First-principles data

DFT-r2SCAN run on hexagonal ZrSi [P6_3/mmc, No. 194] finished: average Fermi velocity = 4.868 10⁵ m/s
DFT-PBEsol run on orthorhombic WMg [Cmmm, No. 65] (remark: doubtful) finished: average Fermi velocity = 4.366 10⁵ m/s
DFT-r2SCAN run on AuCu3-type In3Y (remark: doubtful) finished: average Fermi velocity = 6.802 10⁵ m/s
DFT-PBEsol run on α-Co (remark: doubtful) finished: average Fermi velocity = 3.387 10⁵ m/s
DFT-PBEsol run on cubic Sn3Ce [Pm-3m, No. 221] (remark: doubtful) finished: average Fermi velocity = 2.640 10⁵ m/s
DFT-PBE run on tetragonal AlRu2Ta [P4/mmm, No. 123] finished: average Fermi velocity = 4.469 10⁵ m/s, Hill shear modulus = 119.6 GPa, E_Hill = 305.7 GPa, elastic stiffness constant C11 = 392.6 GPa, elastic stiffness constant C12 = 149.4 GPa, elastic stiffness constant C13 = 140.8 GPa
DFT-PBEsol run on cubic ZnCuNi2 [Fm-3m, No. 225] finished: average Fermi velocity = 5.954 10⁵ m/s
RPBE+D3 run on L12 Au3Li finished: average Fermi velocity = 9.778 10⁵ m/s